Calculated properties

When orthorhombic Ag8GeS6 is calculated with HSE06, the calculated band gap is 1.53 eV. In the lab, it shows a band gap of 1.39 eV (single crystal, photocurrent quantum yield spectra).